Q: What does r²SCAN+rVV10 give for a surface Ru atom (bonded to 6 Al and 4 Ru, and to Cl of the adsorbate; 0.1 Å above the adsorbate-free surface's top heavy atom; one of 2 alike) beside reacted BCl3 (split into BCl2 (on Ru) and Cl (on Al and Ru)) on clean (110) surface of RuAl (adsorption density 1.00 nm⁻²) (remark: other products may be lower)?
A: The min. Ru-Al bond distance is 2.52 Å, the maximum Ru–Al bond length is 2.64 Å, the minimum Ru–Ru bond length is 2.95 Å, the length of the longest ruthenium–ruthenium bond is 3.04 Å and the ruthenium–chlorine bond distance to the adsorbate is 2.47 Å.